Relaxed structures from a DFT study of these cases:
- P on Si's site with added H near the interface of nitrided SiO2 on the polar faces of 4H-SiC
- P on Si's site near the interface of nitrided SiO2 on the polar faces of 4H-SiC

They can include metastable forms and reference structures, such as a clean host or a free molecule. Learned potentials proposed many of the starting structures, and made any amorphous part.

A periodic cell (C83H4N13O62PSi121, charge +3, net moment 1 μB), relaxed in r2SCAN:
284
Lattice="11.0972 0 0 -0.4268 11.089 0 -0.4669 -0.38 26.8402" pbc="T T T"
C 7.966 0.722 0.526
C 3.247 7.274 0.646
C 0.209 7.942 0.649
C 1.999 2.077 0.713
C 6.301 6.533 0.74
C 10.103 2.96 0.785
N 4.979 1.399 0.914
C 1.187 5.066 0.855
N 8.361 8.807 0.884
N 5.381 9.594 0.859
N 2.43 10.279 0.937
N 10.522 10.991 0.893
N 7.065 3.631 0.96
N 4.161 4.297 0.971
N 9.219 5.848 1
Si 7.085 10.041 1.232
Si 1.551 0.356 1.349
Si 9.698 1.162 1.289
Si 6.657 1.923 1.327
Si 5.01 7.902 1.282
Si 1.977 8.609 1.331
Si 10.025 9.324 1.283
Si 3.727 2.602 1.35
Si 0.735 3.342 1.415
Si 8.747 4.153 1.412
Si 5.808 4.788 1.427
Si 2.911 5.507 1.424
Si 8.029 7.104 1.4
Si 4.119 10.793 1.35
Si -0.184 6.25 1.454
C 1.553 0.399 3.243
C 9.657 1.153 3.2
C 6.682 1.878 3.227
C 4.958 7.793 3.186
C 1.975 8.512 3.212
C 10.105 9.252 3.198
C 7.101 10.048 3.171
C 4.117 10.757 3.241
C 3.685 2.612 3.252
C 0.717 3.354 3.286
C 8.802 4.109 3.284
C 5.825 4.85 3.295
C 2.853 5.582 3.29
C -0.145 6.305 3.304
C 7.946 7.075 3.272
Si 6.673 8.322 3.848
Si 8.806 10.512 3.825
Si 6.249 0.166 3.864
Si 3.262 0.894 3.879
Si 0.27 1.628 3.868
Si 8.375 2.377 3.868
Si 5.397 3.11 3.884
Si 2.424 3.847 3.905
Si 10.516 4.579 3.907
Si 7.526 5.344 3.911
Si 4.552 6.08 3.899
Si 1.564 6.802 3.898
Si 9.663 7.549 3.888
Si 3.688 9.039 3.86
Si 0.696 9.766 3.858
C 8.802 10.5 5.737
C 6.243 0.159 5.774
C 3.263 0.898 5.777
C 0.267 1.632 5.763
C 8.374 2.377 5.765
C 5.401 3.118 5.777
C 2.417 3.859 5.795
C 10.515 4.592 5.791
C 7.526 5.341 5.798
C 4.546 6.086 5.794
C 1.558 6.816 5.797
C 9.656 7.545 5.774
C 6.661 8.3 5.759
C 3.681 9.029 5.77
C 0.698 9.757 5.758
Si 1.554 0.4 6.364
Si 9.649 1.142 6.358
Si 6.67 1.884 6.396
Si 3.701 2.625 6.393
Si 0.701 3.363 6.382
Si 8.803 4.102 6.395
Si 5.82 4.845 6.41
Si 2.843 5.586 6.416
Si -0.155 6.32 6.401
Si 7.946 7.066 6.401
Si 4.963 7.806 6.41
Si 1.979 8.54 6.408
Si 10.08 9.264 6.365
Si 7.093 10.015 6.387
Si 4.109 10.754 6.404
C 9.64 1.142 8.244
C 1.545 0.408 8.257
C 6.663 1.887 8.294
C 3.705 2.63 8.283
C 0.699 3.373 8.27
C 8.803 4.104 8.283
C 5.817 4.844 8.309
C 2.841 5.59 8.317
C -0.157 6.326 8.295
C 7.947 7.064 8.302
C 4.959 7.805 8.312
C 1.974 8.551 8.322
C 10.078 9.258 8.251
C 7.085 10.009 8.291
C 4.098 10.756 8.323
Si 10.915 -0.104 8.801
Si 1.994 2.145 8.831
Si 7.934 0.646 8.891
Si 4.962 1.391 8.938
Si 10.083 2.866 8.866
Si 7.101 3.611 8.92
Si 4.117 4.348 8.942
Si 1.129 5.103 8.907
Si 9.235 5.828 8.916
Si 6.239 6.57 8.937
Si 0.263 8.049 8.925
Si 8.377 8.79 8.918
Si 2.381 10.281 8.935
Si 3.256 7.319 8.954
Si 5.376 9.522 8.952
C -0.186 -0.099 10.665
C 1.984 2.141 10.715
C 7.925 0.639 10.786
C 10.095 2.854 10.758
C 7.118 3.609 10.823
C 1.137 5.11 10.816
C 9.248 5.821 10.824
C 6.245 6.569 10.841
C 0.258 8.047 10.841
C 8.391 8.803 10.831
C 4.966 1.389 10.858
C 4.115 4.336 10.867
C 3.242 7.338 10.867
C 5.347 9.522 10.873
C 2.294 10.352 10.929
P 1.375 0.534 11.261
Si 9.623 1.124 11.331
Si 0.697 3.391 11.325
Si 6.687 1.889 11.448
Si 8.838 4.085 11.41
Si 7.966 7.064 11.437
Si 3.703 2.599 11.497
Si 5.85 4.837 11.474
Si 2.845 5.593 11.471
Si -0.151 6.323 11.461
Si 4.96 7.78 11.509
Si 1.928 8.535 11.539
Si 10.107 9.283 11.468
Si 7.082 10.012 11.459
Si 4.094 10.783 11.546
H 2.155 -0.093 13.136
C 9.76 1.058 13.208
C 0.81 3.127 13.173
Si 0.506 1.295 13.268
C 6.76 1.871 13.321
C 8.913 4.04 13.335
C 8.006 7.053 13.305
C 5.921 4.826 13.382
C 2.873 5.537 13.374
C -0.114 6.287 13.39
C 4.981 7.726 13.434
C 1.977 8.455 13.432
C 10.173 9.3 13.409
C 7.131 9.99 13.351
C 3.756 2.562 13.455
C 4.168 10.72 13.463
Si 8.512 2.315 13.903
Si 2.451 3.814 13.859
Si 10.616 4.544 13.857
Si 7.655 5.328 13.925
Si 8.834 10.491 13.935
Si 6.326 0.156 14.005
Si 5.53 3.123 14.038
Si 9.673 7.58 13.979
Si 6.709 8.256 13.993
Si 3.699 8.962 14.005
C 1.762 0.247 14.106
Si 4.594 5.973 14.06
Si 1.589 6.693 14.113
Si 3.463 0.879 14.312
Si 0.745 9.599 14.313
C 0.833 3.644 14.753
O 8.593 2.152 15.531
H 0.599 2.861 15.474
O 7.946 5.398 15.533
H 6.728 8.255 15.472
O 3.48 8.868 15.621
O 8.686 10.708 15.567
N 6.468 0.434 15.734
O 4.554 5.65 15.683
N 9.516 7.695 15.691
N 5.555 3.142 15.784
O 3.861 1.035 15.872
N 1.65 6.66 15.883
N 0.748 9.236 15.998
Si 8.1 0.741 16.221
Si 5.314 1.53 16.428
Si 9.007 6.222 16.442
Si 2.174 8.273 16.395
O 10.378 5.31 16.627
Si 5.058 4.508 16.761
Si 10.46 8.627 16.822
Si 0.62 6.099 17.208
O 6.125 5.208 17.748
O 8.081 0.885 17.791
O 3.937 3.886 17.792
O 8.296 6.666 17.783
O -0.007 7.49 17.793
O 2.67 8.158 17.893
O 9.734 9.558 17.914
O 5.198 1.628 18.035
O 1.161 5.508 18.634
Si 6.918 6.356 18.565
O 6.054 7.719 18.659
O 0.361 0.54 18.773
Si 4.081 2.586 18.782
O 2.662 1.826 18.877
Si 7.697 0.409 19.298
O 2.11 10.274 19.288
O 6.101 10.362 19.3
Si 10.051 10.417 19.253
Si 2.543 8.725 19.396
Si 1.815 0.62 19.504
Si 5.618 8.856 19.734
O 9.074 -0.208 19.838
O 7.445 5.83 19.985
Si 0.707 6.283 20.047
O 4.031 8.744 20.011
O 7.442 1.752 20.148
O 10.167 6.19 20.147
O 1.495 7.723 20.131
O 4.586 2.905 20.267
O -0.336 9.749 20.58
Si 8.821 5.526 20.791
O 8.938 3.903 20.898
O 1.521 0.779 21.104
O 6.33 8.462 21.121
Si 7.932 2.719 21.368
O 1.206 5.55 21.41
Si 5.124 2.649 21.768
Si 0.256 10.653 21.817
O 6.558 3.387 21.932
O 5.401 1.087 22.129
O 7.626 10.449 22.187
O 8.596 6.16 22.253
O 8.67 1.856 22.525
Si 6.634 9.225 22.496
O 10.576 0.089 22.735
O 4.002 3.146 22.804
O 1.278 9.887 22.817
Si 9.021 0.349 23.004
Si 1.306 5.755 23.001
O 5.297 9.807 23.188
O 2.355 6.918 23.424
Si 5.275 0.233 23.498
Si 7.736 6.642 23.508
O 7.325 8.188 23.484
O 1.834 4.38 23.635
O 6.41 5.722 23.683
O -0.082 6.146 23.73
O 3.727 0.215 23.898
Si 3.199 3.667 24.087
Si 2.033 10.363 24.171
O 8.687 0.042 24.584
O 6.161 0.849 24.734
O 4.577 7.325 24.728
O 4.209 4.692 24.839
Si 5.302 5.873 24.829
O 8.646 6.579 24.834
Si 2.984 7.541 24.757
O 2.543 9.055 24.965
O 1.495 0.137 25.134
O 2.667 2.529 25.108
Si 10.127 6.059 25.067
O -0.06 2.182 25.2
O 8.249 2.396 25.34
Si 7.61 0.878 25.474
O 9.975 4.492 25.464
Si 1.413 1.662 25.671
Si 9.72 2.927 25.798
O 2.514 6.697 26.119
O -0.266 7.182 26.108
O 6.138 5.913 26.218
H 0.771 4.682 26.605

A periodic cell (C83H4N13O62PSi121, charge +4), relaxed in r2SCAN:
284
Lattice="11.0972 0 0 -0.4268 11.089 0 -0.4669 -0.38 26.8402" pbc="T T T"
C 7.964 0.727 0.521
C 3.239 7.267 0.627
C 0.216 7.934 0.631
C 1.996 2.08 0.709
C 6.294 6.532 0.729
C 10.101 2.964 0.778
C 1.183 5.064 0.85
N 4.977 1.403 0.912
N 8.363 8.81 0.885
N 5.38 9.601 0.857
N 2.43 10.288 0.936
N 10.519 10.996 0.893
N 7.061 3.635 0.957
N 4.156 4.297 0.969
N 9.214 5.852 0.999
Si 7.084 10.051 1.222
Si 1.549 0.365 1.342
Si 9.692 1.17 1.279
Si 6.655 1.925 1.319
Si 3.722 2.602 1.344
Si 5.009 7.915 1.278
Si 1.979 8.625 1.325
Si 10.023 9.336 1.278
Si 4.119 10.801 1.345
Si 0.731 3.342 1.409
Si 8.744 4.153 1.405
Si 5.801 4.786 1.422
Si 2.907 5.502 1.419
Si -0.187 6.245 1.448
Si 8.031 7.109 1.397
C 1.553 0.401 3.239
C 9.658 1.155 3.193
C 6.681 1.879 3.222
C 3.683 2.613 3.248
C 4.954 7.792 3.178
C 1.976 8.51 3.202
C 10.107 9.25 3.193
C 7.1 10.049 3.165
C 4.117 10.759 3.238
C 0.716 3.356 3.281
C 8.8 4.111 3.279
C 5.822 4.851 3.291
C 2.85 5.582 3.287
C -0.147 6.306 3.298
C 7.941 7.076 3.269
Si 6.672 8.328 3.85
Si 8.801 10.52 3.822
Si 6.247 0.172 3.865
Si 3.26 0.899 3.88
Si 0.267 1.633 3.866
Si 8.371 2.381 3.867
Si 5.393 3.112 3.883
Si 2.421 3.847 3.904
Si 10.512 4.579 3.905
Si 7.522 5.344 3.909
Si 4.547 6.08 3.898
Si 1.56 6.802 3.897
Si 9.662 7.55 3.888
Si 3.687 9.047 3.864
Si 0.693 9.775 3.859
C 8.802 10.499 5.731
C 6.243 0.159 5.772
C 3.263 0.897 5.776
C 0.267 1.63 5.76
C 8.374 2.376 5.76
C 5.4 3.117 5.774
C 2.417 3.857 5.792
C 10.514 4.591 5.786
C 7.524 5.34 5.794
C 4.545 6.086 5.791
C 1.557 6.815 5.794
C 9.653 7.544 5.771
C 6.659 8.3 5.757
C 3.68 9.029 5.767
C 0.698 9.755 5.755
Si 1.556 0.399 6.368
Si 9.65 1.141 6.36
Si 6.671 1.883 6.399
Si 3.703 2.623 6.397
Si 0.703 3.362 6.385
Si 8.804 4.1 6.397
Si 5.821 4.842 6.414
Si 2.843 5.583 6.42
Si -0.155 6.316 6.404
Si 7.945 7.061 6.404
Si 4.963 7.802 6.415
Si 1.979 8.536 6.415
Si 10.08 9.261 6.369
Si 7.092 10.012 6.391
Si 4.11 10.753 6.41
C 9.639 1.141 8.241
C 1.545 0.406 8.255
C 6.662 1.887 8.292
C 3.705 2.629 8.282
C 0.698 3.372 8.268
C 8.802 4.103 8.281
C 5.816 4.843 8.308
C 2.84 5.588 8.315
C -0.158 6.325 8.293
C 7.946 7.064 8.3
C 4.958 7.804 8.31
C 1.974 8.55 8.322
C 10.078 9.258 8.25
C 7.085 10.008 8.289
C 4.098 10.755 8.322
Si 10.916 -0.104 8.805
Si 1.995 2.144 8.835
Si 7.934 0.645 8.896
Si 4.963 1.39 8.944
Si 10.083 2.865 8.869
Si 7.102 3.61 8.925
Si 4.118 4.346 8.948
Si 1.13 5.101 8.912
Si 9.235 5.825 8.921
Si 6.24 6.568 8.941
Si 0.264 8.046 8.93
Si 8.377 8.787 8.923
Si 2.382 10.279 8.942
Si 3.256 7.316 8.96
Si 5.377 9.519 8.958
C -0.184 -0.1 10.666
C 1.984 2.138 10.716
C 7.926 0.638 10.785
C 10.095 2.854 10.757
C 7.118 3.608 10.823
C 1.137 5.108 10.816
C 9.248 5.82 10.823
C 6.245 6.568 10.84
C 0.259 8.046 10.841
C 8.392 8.802 10.83
C 4.966 1.388 10.858
C 4.115 4.334 10.867
C 3.243 7.336 10.867
C 5.348 9.521 10.873
C 2.296 10.35 10.928
P 1.377 0.531 11.263
Si 9.623 1.124 11.336
Si 0.697 3.39 11.332
Si 8.838 4.085 11.416
Si 7.966 7.063 11.441
Si 6.687 1.888 11.453
Si 3.703 2.597 11.503
Si 5.85 4.835 11.479
Si 2.845 5.591 11.476
Si -0.151 6.321 11.466
Si 4.96 7.778 11.515
Si 1.929 8.534 11.543
Si 10.108 9.281 11.473
Si 7.082 10.011 11.464
Si 4.095 10.782 11.552
H 2.155 -0.096 13.138
C 9.76 1.057 13.209
C 0.811 3.124 13.174
Si 0.505 1.294 13.275
C 6.761 1.87 13.322
C 8.913 4.04 13.336
C 8.006 7.052 13.305
C 5.921 4.825 13.381
C 2.873 5.536 13.374
C -0.114 6.287 13.391
C 4.981 7.725 13.434
C 1.978 8.454 13.431
C 10.174 9.3 13.409
C 7.131 9.99 13.351
C 3.757 2.56 13.455
C 4.169 10.72 13.464
Si 8.512 2.315 13.907
Si 2.452 3.813 13.862
Si 10.614 4.546 13.867
Si 7.654 5.327 13.929
Si 8.834 10.49 13.938
Si 6.327 0.156 14.01
Si 5.53 3.122 14.043
Si 9.672 7.58 13.984
Si 6.709 8.256 13.997
Si 3.7 8.962 14.008
C 1.763 0.245 14.107
Si 4.595 5.972 14.064
Si 1.589 6.694 14.116
Si 3.464 0.878 14.316
Si 0.745 9.597 14.317
C 0.833 3.641 14.752
O 8.595 2.152 15.532
H 0.599 2.859 15.476
O 7.944 5.398 15.534
H 6.727 8.255 15.476
O 3.48 8.868 15.621
O 8.687 10.708 15.568
N 6.47 0.435 15.736
O 4.554 5.648 15.684
N 9.512 7.696 15.692
N 5.556 3.143 15.785
O 3.863 1.034 15.873
N 1.652 6.659 15.881
N 0.748 9.232 15.998
Si 8.102 0.741 16.227
Si 5.316 1.53 16.432
Si 9.007 6.221 16.445
Si 2.176 8.271 16.399
O 10.381 5.309 16.614
Si 5.058 4.508 16.766
Si 10.459 8.626 16.826
Si 0.621 6.095 17.206
O 8.083 0.885 17.795
O 3.935 3.885 17.791
O 6.127 5.207 17.751
O 8.3 6.659 17.788
O -0.007 7.485 17.791
O 2.673 8.151 17.895
O 9.734 9.557 17.915
O 5.2 1.63 18.038
O 1.161 5.502 18.63
Si 6.92 6.355 18.569
O 6.059 7.72 18.657
O 0.362 0.537 18.777
Si 4.08 2.586 18.784
O 2.664 1.823 18.879
Si 7.697 0.407 19.302
O 2.11 10.268 19.285
O 6.1 10.362 19.302
Si 10.051 10.415 19.256
Si 2.546 8.721 19.398
Si 1.817 0.616 19.505
Si 5.62 8.856 19.732
O 9.074 -0.211 19.842
O 7.446 5.833 19.991
Si 0.71 6.278 20.042
O 4.033 8.741 20.014
O 10.171 6.188 20.149
O 1.498 7.718 20.132
O 7.442 1.75 20.154
O 4.585 2.911 20.268
O -0.336 9.744 20.582
Si 8.825 5.525 20.791
O 8.939 3.904 20.901
O 1.528 0.771 21.107
O 6.334 8.462 21.12
Si 7.934 2.719 21.369
O 1.213 5.54 21.405
Si 5.125 2.65 21.765
Si 0.258 10.648 21.814
O 6.56 3.383 21.938
O 5.389 1.085 22.127
O 7.621 10.455 22.192
O 8.605 6.16 22.257
O 8.675 1.86 22.53
Si 6.632 9.228 22.493
O 10.58 0.086 22.738
O 4.007 3.153 22.807
O 1.276 9.88 22.822
Si 9.026 0.352 23
Si 1.315 5.753 22.991
O 5.293 9.805 23.189
O 2.366 6.916 23.415
Si 5.269 0.231 23.493
Si 7.74 6.651 23.502
O 7.324 8.193 23.486
O 1.839 4.386 23.646
O 6.416 5.727 23.687
O -0.069 6.154 23.727
O 3.726 0.209 23.911
Si 3.204 3.668 24.087
Si 2.029 10.36 24.172
O 8.695 0.05 24.585
O 6.157 0.85 24.73
O 4.575 7.325 24.748
Si 2.984 7.545 24.746
Si 5.303 5.873 24.823
O 8.651 6.591 24.834
O 4.214 4.692 24.85
Si 10.13 6.059 25.049
O 2.529 9.05 24.976
O 1.492 0.135 25.14
O 2.67 2.531 25.112
O -0.06 2.188 25.198
O 8.243 2.407 25.34
Si 7.608 0.884 25.459
O 9.976 4.499 25.466
Si 1.413 1.664 25.661
Si 9.717 2.931 25.787
O 2.507 6.692 26.115
O -0.261 7.194 26.102
O 6.14 5.923 26.221
H 0.767 4.679 26.599

A periodic cell (C83H4N13O62PSi121, charge +2), relaxed in HSE06:
284
Lattice="11.0972 0 0 -0.4268 11.089 0 -0.4669 -0.38 26.8402" pbc="T T T"
C 7.995 0.697 0.561
C 2.037 2.057 0.729
C 3.293 7.288 0.701
C 0.21 7.94 0.691
C 10.136 2.935 0.819
C 6.344 6.512 0.762
C 1.221 5.055 0.886
N 8.379 8.783 0.913
N 5.412 9.563 0.893
N 10.55 10.966 0.922
N 5.014 1.374 0.952
N 7.102 3.603 0.999
N 4.201 4.28 1
N 9.254 5.819 1.036
N 2.457 10.246 0.966
Si 9.736 1.131 1.319
Si 5.033 7.85 1.292
Si 1.997 8.546 1.339
Si 10.052 9.283 1.305
Si 7.11 10.005 1.266
Si 1.584 0.321 1.368
Si 6.69 1.898 1.364
Si 3.766 2.585 1.375
Si 0.772 3.327 1.436
Si 8.783 4.131 1.446
Si 5.849 4.774 1.449
Si 2.953 5.513 1.436
Si 8.052 7.072 1.415
Si 4.146 10.755 1.376
Si -0.155 6.245 1.479
C 9.69 1.129 3.23
C 4.999 7.769 3.213
C 1.997 8.493 3.242
C 10.131 9.235 3.224
C 7.135 10.026 3.202
C 1.584 0.375 3.265
C 6.717 1.852 3.262
C 3.72 2.588 3.277
C 0.753 3.33 3.309
C 8.838 4.083 3.319
C 5.863 4.824 3.32
C 2.888 5.561 3.31
C -0.114 6.284 3.336
C 7.984 7.053 3.295
C 4.148 10.729 3.268
Si 8.844 10.483 3.848
Si 6.283 0.136 3.883
Si 3.293 0.866 3.892
Si 0.305 1.601 3.886
Si 8.414 2.348 3.895
Si 5.433 3.085 3.903
Si 2.46 3.826 3.916
Si 10.554 4.556 3.927
Si 7.564 5.325 3.927
Si 4.59 6.06 3.908
Si 1.597 6.784 3.91
Si 9.694 7.535 3.908
Si 6.704 8.295 3.862
Si 3.715 9.001 3.864
Si 0.727 9.734 3.872
C 6.281 0.134 5.793
C 3.296 0.871 5.795
C 0.305 1.605 5.788
C 8.419 2.346 5.798
C 5.438 3.088 5.802
C 2.453 3.831 5.809
C 10.556 4.564 5.816
C 7.565 5.32 5.814
C 4.587 6.059 5.801
C 1.593 6.788 5.807
C 9.693 7.534 5.803
C 6.701 8.28 5.779
C 3.716 9 5.78
C 0.731 9.732 5.778
C 8.842 10.476 5.765
Si 1.587 0.367 6.375
Si 9.696 1.105 6.386
Si 6.714 1.855 6.411
Si 3.733 2.597 6.403
Si 0.743 3.331 6.402
Si 8.84 4.08 6.402
Si 5.859 4.82 6.414
Si 2.883 5.562 6.405
Si -0.122 6.301 6.401
Si 7.984 7.047 6.411
Si 5.001 7.78 6.407
Si 2.013 8.511 6.409
Si 10.123 9.255 6.401
Si 7.134 9.995 6.399
Si 4.146 10.725 6.399
C 1.589 0.363 8.271
C 9.699 1.099 8.287
C 6.716 1.858 8.315
C 3.735 2.6 8.301
C 0.744 3.331 8.307
C 8.835 4.084 8.287
C 5.854 4.818 8.313
C 2.884 5.563 8.294
C -0.128 6.306 8.289
C 7.987 7.042 8.316
C 4.998 7.775 8.307
C 2.009 8.513 8.325
C 10.125 9.259 8.314
C 7.131 9.993 8.307
C 4.141 10.725 8.313
Si -0.102 -0.109 8.901
Si 7.994 0.624 8.927
Si 5.007 1.364 8.923
Si 2.039 2.068 8.86
Si 10.097 2.837 8.859
Si 7.137 3.592 8.928
Si 4.15 4.33 8.933
Si 1.172 5.098 8.874
Si 9.273 5.802 8.924
Si 6.277 6.545 8.932
Si 3.295 7.281 8.937
Si 0.296 8.015 8.937
Si 8.414 8.769 8.927
Si 5.422 9.49 8.928
Si 2.43 10.238 8.917
C 10.095 2.832 10.726
C 1.176 5.101 10.743
C 8.016 0.626 10.849
C 5.005 1.365 10.825
C 2.04 2.007 10.767
C 7.145 3.596 10.832
C 4.143 4.328 10.849
C 9.277 5.796 10.835
C 6.276 6.546 10.835
C 3.279 7.288 10.85
C 8.42 8.786 10.828
C 5.401 9.484 10.833
C -0.037 -0.088 10.861
C 0.28 8.009 10.856
C 2.386 10.269 10.874
Si 0.733 3.339 11.126
Si 9.736 1.149 11.417
Si 6.71 1.877 11.432
Si 8.866 4.066 11.438
Si 7.993 7.044 11.428
Si 7.11 9.988 11.441
Si 4.154 10.737 11.449
P 1.606 0.39 11.46
Si 3.733 2.601 11.451
Si 5.87 4.823 11.474
Si 2.852 5.555 11.469
Si -0.119 6.265 11.483
Si 4.986 7.75 11.483
Si 1.973 8.485 11.481
Si 10.122 9.257 11.473
C 0.761 3.365 12.857
C 9.592 1.108 13.328
C 6.653 1.882 13.301
C 7.998 7.053 13.291
C 7.059 9.972 13.326
C 4.137 10.706 13.329
C 1.616 0.41 13.392
C 3.695 2.625 13.351
C 8.915 4.035 13.367
C 5.912 4.833 13.39
C 2.838 5.536 13.408
C -0.122 6.245 13.443
C 4.956 7.715 13.405
C 1.961 8.49 13.355
C 10.099 9.306 13.374
Si 6.242 0.155 13.946
Si 0.642 1.941 13.919
Si 8.325 2.377 13.936
Si 2.278 3.804 13.858
Si -0.364 4.393 13.907
Si 7.671 5.334 13.927
Si 3.679 8.978 13.922
Si 8.717 10.447 13.943
Si 3.386 0.894 13.973
Si 5.419 3.14 13.997
Si 9.673 7.567 13.96
Si 6.677 8.232 13.968
Si 4.562 5.966 14.058
Si 1.567 6.746 14.09
Si 0.705 9.712 14.057
H 10.214 1.179 14.277
C 0.849 3.338 15.2
H 6.7 8.238 15.447
O 7.977 5.458 15.528
O 3.476 8.964 15.536
O 3.621 0.974 15.593
O 8.391 2.164 15.557
O 8.52 10.721 15.559
N 6.277 0.412 15.676
N 5.364 3.105 15.745
O 4.537 5.662 15.685
N 9.499 7.793 15.658
N 0.731 9.449 15.786
N 1.64 6.818 15.852
Si 7.894 0.736 16.203
Si 5.036 1.471 16.293
H 0.871 3.276 16.285
Si 2.131 8.46 16.294
Si 8.999 6.33 16.435
Si 5.015 4.501 16.748
O 10.384 5.46 16.652
Si -0.625 8.796 16.692
Si 0.62 6.274 17.181
O 6.138 5.191 17.688
O 8.234 6.774 17.746
O 0.033 7.703 17.695
O 7.893 0.855 17.767
O 3.93 3.93 17.839
O 2.576 8.467 17.811
O 9.788 9.727 17.807
O 4.874 1.512 17.894
Si 6.888 6.353 18.533
O 1.158 5.671 18.597
O 5.972 7.675 18.694
O 0.282 0.669 18.824
Si 3.989 2.587 18.77
O 2.503 2 18.955
Si 10.021 10.486 19.222
Si 7.615 0.37 19.286
O 6.019 10.335 19.311
Si 2.462 8.871 19.364
O 2.075 10.438 19.379
Si 1.717 0.754 19.581
Si 5.535 8.834 19.747
O 8.997 -0.27 19.762
O 7.456 5.797 19.923
Si 0.685 6.377 20.036
O 3.944 8.766 19.972
O 7.423 1.723 20.131
O 10.149 6.2 20.11
O 1.42 7.844 20.065
O 4.626 2.777 20.223
O -0.367 9.834 20.556
O 8.933 3.875 20.85
Si 8.816 5.501 20.756
O 6.215 8.458 21.148
O 1.412 0.884 21.173
Si 7.922 2.7 21.338
O 1.202 5.672 21.396
Si 5.134 2.608 21.751
Si 0.212 10.693 21.837
O 6.551 3.383 21.881
O 5.452 1.073 22.174
O 8.576 6.111 22.218
O 7.615 10.414 22.152
O 8.642 1.829 22.497
Si 6.619 9.204 22.508
O 10.526 0.057 22.774
O 3.996 3.119 22.754
O 1.267 9.929 22.797
Si 8.97 0.325 23.003
Si 1.304 5.777 23.005
O 5.339 9.814 23.269
O 7.357 8.149 23.433
O 1.846 4.363 23.528
Si 7.741 6.598 23.492
O 2.352 6.914 23.459
Si 5.293 0.235 23.551
O 6.408 5.702 23.684
O -0.083 6.109 23.751
O 3.734 0.214 23.879
Si 3.195 3.661 24.036
Si 2.042 10.36 24.162
O 8.617 0.01 24.567
O 4.592 7.316 24.703
O 6.143 0.867 24.799
O 4.203 4.682 24.781
Si 5.3 5.862 24.836
O 8.65 6.53 24.806
Si 2.997 7.524 24.798
O 2.562 9.054 24.93
O 1.521 0.137 25.135
O 2.655 2.543 25.075
Si 10.134 6.045 25.105
O -0.042 2.165 25.232
O 8.283 2.359 25.37
Si 7.608 0.862 25.517
O 9.986 4.47 25.494
Si 1.437 1.657 25.684
Si 9.743 2.91 25.836
O 2.543 6.716 26.142
O -0.292 7.133 26.144
O 6.115 5.862 26.227
H 0.791 4.681 26.636
